DFT results

GeSi2N4 (P2_1/m, No. 11), (010) facet, 4.4-Å-thick slab
functional: optB88-vdW
EA: 5.42 eV

HfSnS2Se2 (P2/m), sheet, 2 layers
functional: r²SCAN+D3(BJ)
EA: 6.24 eV